Simulation summary

[DFT (LDA)] (111)-oriented fluorite-type Al2Cu surface, slab thickness = 16.5 Å (remark: doubtful: it includes the strain energy of another functional's geometry): surface energy = 1.43 J/m2
[PET-MAD-S 1.6 (machine-learned potential)] (11-20)-oriented F2LuSe2Y surface (space group R-3m), slab thickness = 8.1 Å: surface energy = 0.77 J/m2
[DFT (PBE)] (010)-oriented GeMoSi3W surface (space group Amm2), slab thickness = 4.6 Å: surface energy = 1.99 J/m2
[DFT (PBEsol)] (10-11)-oriented N3Ta2V surface (space group P-62m), slab thickness = 9.6 Å: surface energy = 2.66 J/m2
[PET-MAD-S 1.6 (machine-learned potential)] TiW2 (space group C2/m), (100) surface, 3.9 Å film: surface energy = 3.24 J/m2
[optB88-vdW] (001)-oriented HfMo2Si6 surface (space group C222), slab thickness = 19.5 Å (remark: doubtful: it includes the strain energy of another functional's geometry): surface energy = 2.10 J/m2
[PET-OMat-S (machine-learned potential)] (111)-oriented cubic strontium chloride surface, slab thickness = 16.0 Å: surface energy = 0.17 J/m2
[MACE-MPA-0 (machine-learned potential)] (11-20)-oriented WC-type molybdenum mononitride surface, slab thickness = 8.5 Å: surface energy = 2.06 J/m2
[DFT (LDA)] (0001)-oriented quartz-type germanium oxide surface, slab thickness = 9.6 Å (remark: doubtful: it includes the strain energy of another functional's geometry): surface energy = 0.49 J/m2
[DFT (LDA)] (010)-oriented AgAu2 surface (space group Immm), slab thickness = 10.2 Å (remark: doubtful: it includes the strain energy of another functional's geometry): surface energy = 1.36 J/m2
[DFT (PBE)] (001)-oriented rock-salt lanthanum monotelluride surface, slab thickness = 6.4 Å (remark: doubtful: it includes the strain energy of another functional's geometry): surface energy = 0.29 J/m2
[DFT (PBEsol)] (11-20)-oriented C3Si surface (space group R3m), slab thickness = 7.1 Å: surface energy = 2.28 J/m2
[DFT (r2SCAN)] (010)-oriented AsNb3P3Ta surface (space group Cm), slab thickness = 5.0 Å (remark: doubtful: it includes the strain energy of another functional's geometry): surface energy = 2.69 J/m2
[DFT (PBE)] (11-20)-oriented ClHK2 surface (space group R-3m), slab thickness = 8.6 Å: surface energy = 0.24 J/m2
[DFT (PBE)] (11-20)-oriented CuPt-ordered GaP0.5As0.5 surface (space group R3m), slab thickness = 6.0 Å: surface energy = 0.71 J/m2
[PET-OMat-S+D3(BJ) (machine-learned potential)] (110)-oriented Bi2CdSi surface (space group I-42d), slab thickness = 11.5 Å: surface energy = 0.43 J/m2
[LDA (VWN)] (111)-oriented L12-ordered Fe3Pt surface, slab thickness = 4.2 Å (remark: doubtful: it includes the strain energy of another functional's geometry): surface energy = 2.49 J/m2
[MACE-MPA-0 (machine-learned potential)] (010)-oriented Mo2NbTi surface (space group Imm2), slab thickness = 8.8 Å: surface energy = 2.42 J/m2
[MACE-MPA-0 (machine-learned potential)] (100)-oriented ordered Cd0.8Zn0.2Te surface (space group Imm2), slab thickness = 4.6 Å: surface energy = 0.14 J/m2
[WC] molybdenum phosphide (MoP) (space group P-6m2), (11-20) surface, slab thickness = 4.8 Å (remark: doubtful: it includes the strain energy of another functional's geometry): surface energy = 2.52 J/m2
[DFT (PBEsol)] FeNiB2 (space group Amm2), (110) surface, 4.1 Å film: surface energy = 2.29 J/m2
[DFT (PBE)] (001)-oriented rock-salt titanium mononitride surface (space group Fm-3m), slab thickness = 8.5 Å: surface energy = 1.31 J/m2
[AM05] LaCu2 (space group P6/mmm), (10-11) surface, 5.3 Å film (remark: doubtful: it includes the strain energy of another functional's geometry): surface energy = 1.08 J/m2
[DFT (PBE)] SrZrGaSb (space group Amm2), (010) surface, 6.3 Å film: surface energy = 0.92 J/m2